First-principles data

When PuF4 in #42 is calculated with r2SCAN meta-GGA, the formation energy per atom is -3.89 eV atom⁻¹. Measurements on PuF4 (C2/c) find a formation enthalpy of -1778 kJ/mol. We ran DFT (PBE) on TiCuIn in F-43m and found that its formation energy per atom is -0.05 eV atom⁻¹. We ran HSEsol on MgCd2WO6 in #146 and found that its formation energy per atom is -1.93 eV atom⁻¹. We ran rev-vdW-DF2 on GeCl2 in #136 and found that its formation energy per atom is -0.91 eV atom⁻¹. When CaLaW4Si4C2 in #123 (ISPIN = 1) is calculated with r2SCAN meta-GGA, the formation energy per atom is -0.34 eV atom⁻¹. When Ta2BC in #63 is calculated with r2SCAN meta-GGA, the formation energy per atom is -0.74 eV atom⁻¹. We ran r2SCAN meta-GGA on K8Cu3O8 in #2 and found that its formation energy per atom is -1.18 eV atom⁻¹. We ran r2SCAN meta-GGA on TaWFe2B2 in #31 and found that its formation energy per atom is -0.44 eV atom⁻¹. We ran HSEsol on stibnite Sb2S3 in Pnma and found that its formation energy per atom is -0.28 eV atom⁻¹. Measurements on it find a formation enthalpy of -151.4 kJ/mol (stibnite, 298.15 K). When CaLaFeO4 in P4/nmm is calculated with r²SCAN+U, the formation energy per atom is -2.92 eV atom⁻¹. We ran r²SCAN+U on CsNiO2 in #64 and found that its formation energy per atom is -1.18 eV atom⁻¹. We ran r2SCAN meta-GGA on CoTcO3 in P1 and found that its formation energy per atom is -1.44 eV atom⁻¹. When Sr2LuAsO6 in C2/m is calculated with r2SCAN meta-GGA, the formation energy per atom is -2.86 eV atom⁻¹. We ran r2SCAN meta-GGA on CsHfF5 in #83 and found that its formation energy per atom is -3.83 eV atom⁻¹. When Pd4Pt3Cu4 in C2/m is calculated with r2SCAN meta-GGA, the formation energy per atom is -0.12 eV atom⁻¹. When Sc2Ir5B3 in #127 is calculated with DFT (PBE), the formation energy per atom is -0.76 eV atom⁻¹. We ran r²SCAN+U on FeO2 in #5 and found that its formation energy per atom is -1.11 eV atom⁻¹. When Sc12NiSi7 in Imm2 (no spin) is calculated with DFT (PBE), the formation energy per atom is -0.70 eV atom⁻¹. When LiMg2H5 in Cmcm is calculated with r2SCAN meta-GGA, the formation energy per atom is -0.29 eV atom⁻¹. We ran r²SCAN+rVV10 on Tl3BaInTe3 in #42 and found that its formation energy per atom is -0.74 eV atom⁻¹. We ran r2SCAN meta-GGA on CsTlAl2O4 in C2 and found that its formation energy per atom is -2.55 eV atom⁻¹. We ran r²SCAN+rVV10 on defect chalcopyrite HgGa2Se4 in #82 and found that its formation energy per atom is -0.60 eV atom⁻¹. When CrMnFe4As2 in #38 is calculated with r2SCAN meta-GGA, the formation energy per atom is -0.17 eV atom⁻¹. When Li2Yb3MgSn3 in #187 is calculated with r2SCAN meta-GGA, the formation energy per atom is -0.62 eV atom⁻¹.